{"formula": "Ga2AlN3", "sg": "P3m1", "case": "P3m1 order with 17% unlike pairs", "xc": "PET-OMAD-S (machine-learned potential)", "V/N [Å3/atom]": 11}
{"formula": "CaSrSn2O6", "sg": "P4/mmm", "case": "at 4 GPa", "xc": "RPBE", "remark": "doubtful", "hole eff. mass (directional harmonic avg.) [m₀]": 1.035}
{"formula": "CrWN2", "sg": "Pmm2", "case": "+1% uniaxial strain along [010]", "xc": "DFT-PBEsol", "V/N [Å3/atom]": 9}
{"formula": "rubidium graphite (RbC₈)", "sg": "P6/mmm", "case": "+2% biaxial strain parallel to (0001)", "xc": "DFT-PBEsol", "V/N [Å3/atom]": 14}
{"formula": "mercury indium selenide (HgIn₂Se₄)", "sg": "Aem2", "xc": "DFT-PBEsol", "E_f [eV per atom]": -0.4}
{"formula": "tetragonal zirconium oxysulfide", "case": "uniaxial strain ∥ [110]: -3%", "xc": "DFT (LDA)", "remark": "without LO-TO splitting", "highest Γ-point phonon frequency [1/cm]": 630}
{"formula": "ordered Au₂PbP₁.₅Sb₀.₅", "sg": "Cm", "case": "uniaxial strain ∥ [100]: -1%", "xc": "PET-MAD-S 1.6 (machine-learned potential)", "ΔE vs. the undeformed cell [meV atom⁻¹]": 0.779, "tension-positive uniaxial stress [GPa]": -1.085}
{"formula": "TiZr₂Ta₅Si₄", "sg": "Cmm2", "case": "uniaxial strain ∥ [010]: -2%", "xc": "DFT-r2SCAN", "a [Å]": 5.137, "lattice constant b [Å]": 8.775, "cell length c [Å]": 8.788, "calculated density [g/cm^3]": 10.46, "mean nearest-neighbour distance [Å]": 2.627, "d_min(Si–first shell) [Å]": 2.569}
{"formula": "ordered In₀.₅Ga₀.₅S", "sg": "P6₃mc", "xc": "SevenNet-l3i5+D3(BJ) (machine-learned potential)", "remark": "without LO-TO splitting", "highest Γ-point phonon frequency [1/cm]": 316}
{"formula": "MgCd2Zn5S8", "sg": "P3m1", "xc": "DFT-PBEsol", "theoretical bandgap [eV]": 1.5}
{"formula": "LaNiBN", "sg": "P4/nmm", "case": "+2.4% biaxial strain parallel to (110)", "xc": "DFT-PBE", "theoretical bandgap [eV]": 0.0, "observed": "unstrained LaNiBN (P4/nmm): band gap = 0 eV (a metal, no gap)"}
{"formula": "YSc₂AlN₄", "sg": "I4/mmm", "xc": "DFT-HSE06", "theoretical Eg (direct) [eV]": 1.369}
{"formula": "SnSi2C3", "sg": "P3m1", "case": "-1% biaxial strain in the (0001) plane", "xc": "PBEsol0", "theoretical Eg (direct) [eV]": 3.500}
{"formula": "In₂GaSb₃", "sg": "P3m1", "case": "+4.5% biaxial strain parallel to (10-10)", "xc": "SevenNet-l3i5 (machine-learned potential)", "ΔE vs. the undeformed cell [meV atom⁻¹]": 23.66, "average of the two in-plane principal stresses (tension taken as positive) [GPa]": 2.412}
{"formula": "ScLuO₃", "sg": "R-3c", "xc": "DFT-PBEsol", "V/N [Å3/atom]": 13}
{"formula": "ordered Hg₀.₅Mg₀.₅Se₀.₅Te₀.₅", "sg": "R3m", "xc": "DFT-PBE", "bulk modulus B [GPa]": 36}
{"formula": "HfNbC2", "sg": "P4/mmm", "xc": "DFT-PBEsol", "V/N [Å3/atom]": 12}
{"formula": "ordered Mg₀.₂₅Zn₀.₇₅O", "sg": "Cc", "xc": "DFT (LDA)", "remark": "doubtful: it includes the strain energy of another functional's geometry", "E_f [eV per atom]": -2.0}
{"formula": "rock-salt ScAs", "sg": "Fm-3m", "case": "-2% biaxial strain in the (001) plane", "xc": "PET-OMat-S (machine-learned potential)", "lowest Γ-point phonon frequency excluding acoustic modes (imaginary reported as negative) [1/cm]": 208.7}
{"formula": "ordered SnGePI₀.₅Br₀.₅", "case": "2D slab", "xc": "DFT-PBE", "remark": "doubtful", "ionization potential (IP) [eV]": 5.2}
{"formula": "ordered Mg₀.₅Hg₀.₂₅Zn₀.₂₅Se", "sg": "P4mm", "xc": "DFT-r2SCAN", "remark": "without LO-TO splitting", "highest Γ-point phonon frequency [1/cm]": 265}
{"formula": "ordered Ge₀.₃₇₅Si₀.₆₂₅", "sg": "Cmm2", "case": "at p = 4 GPa", "xc": "Tersoff (force field)", "lowest Γ-point phonon frequency excluding acoustic modes (imaginary reported as negative) [1/cm]": 173.1}
{"formula": "Fe₂CoNi₂", "sg": "I4mm", "xc": "DFT-PBEsol", "V/N [Å3/atom]": 11}
{"formula": "Mg₃Au", "sg": "P6₃/mmc", "case": "+1.6% biaxial strain parallel to (0001)", "xc": "DFT-PBE", "strain perpendicular to the (0001) plane [%]": -0.540}